Calculated properties

| Compound | Symmetry | Case | Theory | Result |
|---|---|---|---|---|
| Cr1 Se4 Ta1 | Pmn21 | - | DFT-LDA | magnetization M 0.43 μB per atom |
| Ge1 O4 Sn1 | Cmmm | (010) surface plane, 13.3 Å slab | r2SCAN+rVV10 | CBM depth below vacuum 6.60 eV |